gaseous TeMeBr, name: bromo(methyl)tellurium | binary-encounter-Bethe (BEB) theory on Hartree-Fock orbitals with an ωB97M-V threshold (remark: not checked against measurements) | electron-impact TICS at 10 eV 0.572 Å² | electron-impact TICS at 12 eV 1.38 Å² | electron-impact TICS at 15 eV 3.37 Å² | electron-impact TICS at 20 eV 6.31 Å² | electron-impact TICS at 30 eV 9.86 Å² | electron-impact TICS at 50 eV 12.1 Å²
gaseous In(CH2SiMe3)Cl2, name: dichloro(trimethylsilylmethyl)indium | binary-encounter-Bethe (BEB) theory on Hartree-Fock orbitals with an ωB97M-V threshold (remark: not checked against measurements) | electron-impact TICS at 10 eV 0.00699 Å² | electron-impact TICS at 12 eV 0.300 Å² | electron-impact TICS at 15 eV 2.60 Å² | electron-impact TICS at 20 eV 8.17 Å² | electron-impact TICS at 30 eV 15.8 Å² | electron-impact TICS at 50 eV 22.2 Å²
gaseous HfCl3(dmp), name: trichloro(3-dimethylaminopropyl)hafnium | binary-encounter-Bethe (BEB) theory on Hartree-Fock orbitals with an ωB97M-V threshold (remark: not checked against measurements; Hartree-Fock's electronic state may differ from DFT's) | electron-impact TICS at 10 eV 0.108 Å² | electron-impact TICS at 12 eV 0.474 Å² | electron-impact TICS at 15 eV 3.01 Å² | electron-impact TICS at 20 eV 9.19 Å² | electron-impact TICS at 30 eV 18.1 Å² | electron-impact TICS at 50 eV 25.6 Å²
gaseous CrOBr, name: bromooxochromium | binary-encounter-Bethe (BEB) theory on Hartree-Fock orbitals with an ωB97M-V threshold (remark: not checked against measurements; its ionization threshold is unsure; Hartree-Fock's electronic state may differ from DFT's) | electron-impact TICS at 10 eV 0.0504 Å² | electron-impact TICS at 12 eV 0.461 Å² | electron-impact TICS at 15 eV 1.65 Å² | electron-impact TICS at 20 eV 3.56 Å² | electron-impact TICS at 30 eV 6.00 Å² | electron-impact TICS at 50 eV 7.91 Å²